Calculated properties

r2SCAN+rVV10 gives polar orthorhombic (Pca21) HfO2 with La on 12.5% of the cation sites and compensating vacancies on 3.12% of the O sites ((111) film at 0% biaxial strain, one quasi-random Hf28La4O62 cell, single domain, axis 1 the long one and 3 along the polarization as counted from fluorite) (remark: not checked against measurements) an elastic constant C44 of 76 GPa, an elastic constant C55 of 65 GPa and an elastic constant C66 of 88 GPa. r²SCAN predicts that ZrO2 in the polar orthorhombic Pca2_1 structure with Gd replacing 6.25% and Ge replacing 3.12% of the cations, charge-balanced by vacancies on 1.56% of the O sites (at zero stress, single quasirandom Zr29Gd2GeO63 supercell without domain walls, tensor axes: 1 long axis, 3 along P (P = 0 in fluorite)) (remark: not checked against measurements) has an elastic constant C44 of 68 GPa, an elastic constant C55 of 59 GPa and an elastic constant C66 of 97 GPa. DFT-LDA gives Sc-substituted polar orthorhombic ZrO2 with Sc on 6.25% of cation sites, having compensating vacancies on 1.56% and uncompensated vacancies on 1.56% of its O sites (at zero stress, single quasirandom Zr30Sc2O62 supercell without domain walls, tensor axes: 1 long axis, 3 along P (P = 0 in fluorite)) (remark: not checked against measurements) an elastic constant C44 of 77 GPa, an elastic constant C55 of 85 GPa and an elastic constant C66 of 113 GPa. r2SCAN+rVV10 predicts that polar orthorhombic (Pca21) ZrO2 ((011) film at -1% biaxial strain, single domain, axis 1 the long one and 3 along the polarization as counted from fluorite) (remark: not checked against measurements) has an elastic constant C44 of 89 GPa, an elastic constant C55 of 96 GPa and an elastic constant C66 of 133 GPa. DFT-LDA predicts that polar orthorhombic (Pca21) HfO2 with Zr on 75% of the cation sites, with the dopants filling adjacent cation planes in turn, normal to the polar phase's b axis (stress-free, Zr24Hf8O64 cell, single domain, axis 1 the long one and 3 along the polarization as counted from fluorite) (remark: not checked against measurements) has an elastic constant C44 of 89 GPa, an elastic constant C55 of 96 GPa and an elastic constant C66 of 135 GPa. r2SCAN+rVV10 predicts that polar orthorhombic (Pca21) HfO2 with Gd on 12.5% of the cation sites and compensating vacancies on 3.12% of the O sites ((001)-oriented film, ε = +2% (biaxial), one Hf28Gd4O62 special quasirandom structure, monodomain, x1 along the long cell axis, x3 along P referenced to fluorite) (remark: not checked against measurements) has an elastic constant C44 of 77 GPa, an elastic constant C55 of 40 GPa and an elastic constant C66 of 91 GPa. r²SCAN predicts that the polar o-phase of HfO2 (Pca2₁) (stress-free, single domain, axis 1 the long one and 3 along the polarization as counted from fluorite) (remark: not checked against measurements) has an elastic constant C44 of 98 GPa, an elastic constant C55 of 94 GPa and an elastic constant C66 of 138 GPa. GGA-PBEsol gives polar orthorhombic (Pca21) Hf0.5Zr0.5O2 with Ta on 6.25% of the cation sites and N on 3.12% of the anion sites (stress-free, one quasi-random Hf15Zr15Ta2O62N2 cell, single domain, axis 1 the long one and 3 along the polarization as counted from fluorite) (remark: not checked against measurements) an elastic constant C44 of 86 GPa, an elastic constant C55 of 88 GPa and an elastic constant C66 of 127 GPa.